DFT results

When a single Ru adatom on Ta(110) with In in a quarter of its top layer is calculated with PBEsol (remark: the same calculation in r2SCAN+rVV10 missed its lab check on metal adatoms; the added element's arrangement is assumed), the energy of adsorption from the free atom (negative for stable adsorption) is -7.333 eV.
When a single W adatom on Mo(110) with Ni in a quarter of its top layer is calculated with transition-state theory on RPBE with r²SCAN+rVV10's prefactor (remark: not checked against measurements; the added element's arrangement is assumed; the prefactor is assumed, and may be tenfold off), the Γ<sub>ex</sub> per path for adatom exchange with a surface atom at 25 °C is 5e-08 s⁻¹, the Γ<sub>ex</sub> per path for adatom exchange with a surface atom at 100 °C is 0.00046 s⁻¹, the Γ<sub>ex</sub> per path for adatom exchange with a surface atom at 250 °C is 15 s⁻¹ and the Γ<sub>ex</sub> per path for adatom exchange with a surface atom at 400 °C is 4800 s⁻¹.
We ran ωB97M-V//ωB97X-D3(BJ) on the gas-phase dissociation Zn(OH)(iPr-amd)⁻ → Zn(OH)⁻ + iPr-amd (iPr-amd: N,N'-diisopropylacetamidinato) (remark: not checked against measurements; the ion is at best metastable; a dipole-bound anion wouldn't show in this basis) and found that its dissociation energy at 0 K is 1.94 eV.
When the gas-phase reaction [Zn(NiPr2)2]2 → 2 Zn(NiPr2)2 is calculated with PBE0-D3(BJ) (remark: not checked against measurements), the 298 K dissociation enthalpy is 81.6 kJ/mol and the molar reaction entropy Δ_rS_m at 298 K and 1 bar is 250 J/(mol K).
We ran LAK on r²SCAN geometries on an In atom (bonded to 5 O; to 6 O without the defect; 2.73 Å from the defect) at an O vacancy (charge +2; the missing O was bonded to 4 In; nearest metals In at 1.8 Å, In at 2.3 Å, In at 2.7 Å, In at 2.7 Å and In at 3.4 Å) in indium zinc oxide (amorphous, 1 In per 1 Zn) (remark: such values missed their lab check, which had only other elements; a learned potential made the glass; the structure isn't a minimum in HSE06; includes a lasting rearrangement of the glass) and found that its ¹¹⁵In quadrupolar coupling constant C_Q is 295 MHz.
We ran r2SCAN on ZrO<sub>2</sub> in the polar orthorhombic Pca2_1 structure with Al replacing 3.12% and Sc replacing 3.12% of the cations, charge-balanced by vacancies on 1.56% of the O sites (stress-free, one quasi-random Zr30AlScO63 cell, lowest unconstrained path found for polarization reversal in 32 formula units) (remark: not checked against measurements) and found that its ferroelectric switching barrier is 28.2 meV per formula unit.
When gaseous SiCl3OOH is calculated with ωB97X-D3(BJ), the permanent dipole moment is 1.54 D.
When a C dangling bond (three Si back bonds) near the interface of SiO<sub>2</sub> with the polar faces of 4H-SiC (0.9 Å into the 4H-SiC from interface 2, the C face, (000-1), of 4H-SiC against SiO2) is calculated with TASK (remark: one site in one model; one charge is only metastable; the same calculation in HSE06 failed its lab check), the (+1/0) charge transition level above the VBM of 4H-SiC is -0.32 eV.
When a vacancy of O next to a vacancy of Zr in HfZrO4 [Pc] (polar orthorhombic phase, Hf and Zr in alternate (001) planes, charge -2, on the O site with 2 Zr at 2.04 to 2.16 Å and 1 Hf at 2.13 Å, atom: O with 2 Hf at 2.06 to 2.08 Å and 1 Zr at 2.12 Å, 2.3 Å from the defect) is calculated with r²SCAN ΔSCF (remark: such values missed their lab check), the O 1s core-level shift relative to the same site in the perfect crystal is -1.12 eV, the O 1s binding energy minus its site-averaged value in the defect-free lattice is -0.90 eV, the initial-state O 1s binding-energy shift with respect to the corresponding site in the pristine crystal is -1.08 eV and the final-state term of the O 1s CLS (referenced to the equivalent site in the defect-free bulk) is -0.04 eV.
We ran HSE06 on r²SCAN geometries on a Zn atom (neighbours O at 1.98, 2.06, 2.08 and 2.32 Å; H at 1.71 Å; nearest metal Zn at 2.82 Å; 1.71 Å from the defect) at interstitial H (charge -1; as H on metal; nearest metals Zn at 1.7 Å, Zn at 1.8 Å, In at 2.7 Å, Zn at 2.7 Å and Zn at 2.9 Å) in indium zinc oxide (amorphous, 1 In per 3 Zn) (remark: such values missed their lab check; a learned potential made the glass; usually not the lowest form at this charge) and found that its ⁶⁷Zn quadrupole coupling constant (C_Q) is -22.1 MHz and its quadrupolar asymmetry parameter η<sub>Q</sub> is 0.72.
When a Cl atom (bonded to Si, and to Al of the surface; one of 2 alike) of intact adsorbed SiH2Cl2 on bare AlN(10-10) surface (coverage 1.08 per nm²) is calculated with HSE06 ΔSCF on r²SCAN+rVV10 geometries (remark: not checked against measurements; at best metastable, as a reacted form is lower), the Cl 2p3/2 BE shift (reference: Cl attached to Si in SiH<sub>2</sub>Cl<sub>2</sub> vapor) is 0.04 eV.
We ran RPBE//r²SCAN+rVV10 on the reaction O(surface) + 2 HF(g) → 2 F(surface) + H2O(g) on rearranged, initially bare monoclinic HfO<sub>2</sub>(001) surface in which 8.5 O atoms per nm² have each been replaced by 2 F (1.05 nm² cell) (remark: not checked against measurements; a rebuilt layer, which a real surface needn't reach) and found that its mean energy of reaction for building up this coverage from zero is -1.48 eV and its mean ΔE<sub>rxn</sub> from 5.7 nm⁻² up to this coverage is -0.89 eV.
We ran HSE06 on the Au<sub>Si</sub>-C<sub>Si</sub> complex in Si (charge 0, spin 1/2, about Cs symmetry, nucleus: Au with 1 C at 2.23 Å and 3 Si at 2.47 to 2.52 Å, part of the defect, 2.52 Å from the atom with the most spin) (remark: transition-metal guests' couplings missed their lab check; the orbital term is left out, and may be large) and found that its smallest-magnitude principal value of the ¹⁹⁷Au hyperfine tensor is -6.59 MHz, its ¹⁹⁷Au principal hyperfine coupling constant of intermediate magnitude is -55.1 MHz, its largest-magnitude principal value of the ¹⁹⁷Au hyperfine tensor is -57.9 MHz and its core-polarization part of the isotropic ¹⁹⁷Au hyperfine coupling is -7.64 MHz.
When the HF-assisted hydrolysis of the Si–Si bond in the silicon cluster model Si(SiH<sub>3</sub>)(OH)<sub>2</sub>-SiH<sub>3</sub> in aqueous solution (3 further explicit waters, etchant at 1 mol/L, direct path with no adduct) is calculated with r²SCAN-D4/SMD//B3LYP-D4 (remark: this method missed its lab check), the ΔG‡(25 °C, largest rise from reactants or any earlier minimum) is 90.5 kJ/mol and the log10 of the pseudo-first-order Eyring rate constant per bond in s⁻¹ at 25 °C and 1 mol/L etchant is -3.1.
When the gas-phase dissociative ionization e⁻ + TiCpF → TiF + Cp⁺ + 2 e⁻ is calculated with r²SCAN-D4//ωB97X-D3(BJ) (remark: not checked against measurements), the thermochemical reaction threshold ΔE(0 K) is 12.48 eV.
We ran RPBE//rev-vdW-DF2 on the reaction SiCl3CH3* → SiCl2CH3* + Cl* on Cu(111) (remark: not checked against measurements) and found that its reaction energy E<sub>rxn</sub>, non-interacting separate adsorbates is 0.09 eV.